Task: estimate the HSE06 hybrid DFT result for Ta2MoN3 (space group R32).
Answer: average volume per atom 10 Å³ per atom

Task: estimate the DFT (PBEsol) result for Nb4ZnAlC2 (space group P-6m2).
Answer: average volume per atom 14 Å³ per atom

Task: estimate the AM05 result for Ta2Nb2GeSi (space group P4mm).
Answer: average volume per atom 16 Å³ per atom

Task: estimate the TM result for AgCu2VSe4 (space group P-42m).
Answer: average volume per atom 23 Å³ per atom

Q: What does HSE06+D3(BJ) give for 3R-Ta2CS2 (space group R-3m)?
A: The average volume per atom is 15 Å³ per atom.

Q: What does rev-vdW-DF2 give for Z-phase TaCrN (space group P4/nmm) (+1% biaxial strain parallel to (100))?
A: The average volume per atom is 11 Å³ per atom.

Task: estimate the DFT (PBEsol) result for CsK2InCl6 (space group R3).
Answer: average volume per atom 34 Å³ per atom

Q: What does DFT (PBEsol) give for MgCdPt2In2 (space group P-4m2)?
A: The average volume per atom is 21 Å³ per atom.

Q: What does HSE06 hybrid DFT give for BeCd2O3 (space group Imm2) (-0.8% biaxial strain parallel to (001))?
A: The average volume per atom is 12 Å³ per atom.

Task: estimate the DFT (PBEsol) result for LaPdAl4Ge2 (space group R-3m).
Answer: average volume per atom 20 Å³ per atom

Task: estimate the DFT (PBEsol) result for InAlSTe (space group Pm) (-0.5% biaxial strain parallel to (001)).
Answer: average volume per atom 25 Å³ per atom

Q: What does r2SCAN meta-GGA give for Ga4SbAs3 (space group Cm)?
A: The average volume per atom is 24 Å³ per atom.

Q: What does DFT (PBEsol) give for CdMg4S4Se (space group I-4m2) (-4.5% biaxial strain in the (110) plane)?
A: The average volume per atom is 23 Å³ per atom.

Q: What does LAK give for BaMg2H6 (space group P4/mmm)?
A: The average volume per atom is 14 Å³ per atom.

Task: estimate the r2SCAN meta-GGA result for Ga3AlSeS5 (space group Cm).
Answer: average volume per atom 22 Å³ per atom

Task: estimate the DFT (PBEsol) result for NbTaW2Mo4 (space group P4/mmm).
Answer: average volume per atom 16 Å³ per atom